r²SCAN+rVV10 predicts that Sn5Se4S (I4/mmm) has an absorption cross section per unit volume of a small sphere in water from 400 to 700 nm of 8.5 μm²/μm³ and an absorption cross section per unit volume of a small sphere in water from 700 to 1350 nm of 2.2 μm²/μm³.

r²SCAN predicts that tetragonal Ba₂ErCu₃O₆ (P4/mmm) has a Pugh ratio (K/G) of 2.21, a longitudinal sound velocity of 4.97 km s⁻¹, a speed of sound (transverse waves) of 2.64 km s⁻¹, a mean acoustic wave velocity of 2.95 km s⁻¹, a Θ$_D$ of 360 K and a minimum lattice thermal conductivity κ$_{min}$ of 0.96 W m-1 K-1.

r²SCAN predicts that Sr$_3$Mg$_2$Zn$_4$ (C2/m) (remark: metallic, and in good metals electrons carry most of the heat) has a Pugh ratio (K/G) of 3.13, a longitudinal sound velocity of 3.33 km s⁻¹, a speed of sound (transverse waves) of 1.57 km s⁻¹, a mean acoustic wave velocity of 1.77 km s⁻¹, a Θ$_D$ of 175 K and a minimum lattice thermal conductivity κ$_{min}$ of 0.40 W m-1 K-1.

r²SCAN predicts that La$_4$ON$_3$ (Cmmm) has an elastic modulus c$_{11}$ of 222 GPa, an elastic modulus c$_{12}$ of 82.2 GPa, an elastic modulus c$_{13}$ of 89.5 GPa, an elastic modulus c$_{22}$ of 238 GPa, an elastic modulus c$_{23}$ of 82.6 GPa and an elastic modulus c$_{33}$ of 225 GPa.

r²SCAN predicts that Ca$_3$Ag$_2$F$_8$ (P2/m) has a distance between the nearest silver and fluorine atoms of 2.21 Å and a distance between the nearest calcium and fluorine atoms of 2.27 Å.

r²SCAN predicts that ordered Ba$_{0.5}$Sr$_{0.5}$SeO$_3$ (R$\bar{3}$) has an E(VB) − E(VB−1) of 0.61 eV.

HSE predicts that RuIrF$_6$ (P312) has a magnitude of the largest Ru magnetic moment within atomic spheres of 0.66 μB.

HSE gives C20H30Li2N2O12 (P-1) a calculated electronic band gap of 3.14 eV.

r²SCAN+rVV10 predicts that Cs2NaSmCl6 (Fm-3m) has a ⟨V$_{Bader}$⟩(Cs) of 39.4 Å^3, a ⟨V$_{Bader}$⟩(Na) of 8.5 Å^3, a ⟨V$_{Bader}$⟩(Sm) of 16.7 Å^3 and a ⟨V$_{Bader}$⟩(Cl) of 34.3 Å^3.

r²SCAN gives Ti$_4$Pt$_2$Cu$_3$ (P$\bar{3}$m1) a volume of 15.0 Å3/atom.

r²SCAN predicts that LaCo$_3$Cu$_2$ (P6/mmm) has a bulk resistivity times mean free path along the axis where the product is largest of 30.8 ×10⁻¹⁶ Ω m².

r²SCAN+U shifted to the HSE06 gap gives KCeP$_4$O$_{12}$ (P2$_1$/c) a direct absorption onset at α = 1 μm⁻¹ of 6.89 eV, a calculated absorption onset energy minus bandgap of 2.09 eV, a direct absorption onset at α = 10 μm⁻¹ of 9.94 eV, a direct absorption coefficient at 589 nm of 0.00 per μm and a η$_{max}$ of an ideal 0.5 μm thick solar cell (direct transitions only) of 0.0 %.